Computed values

compound	space group	functional	cell volume per atom [Å3/atom]
orthorhombic InNHBr	Pmn21	HSE06+D3	15.7